DFT results

rev-vdW-DF2 gives SiH2Cl adsorbed on Ru/Si-terminated CsCl-type RuSi(110) precovered with 16.5 Ru per nm² (0.97 nm² cell) (remark: the program warned about an electronic state; an adsorbed state may be short-lived) a d(Si_ads–Ru_surf), shortest of 2.30 Å, a d(Cl_ads–Ru_surf), shortest of 2.34 Å, a Si-H bond length of the adsorbed species of 1.50 Å and a Si-Cl bond length of the adsorbed species of 2.28 Å.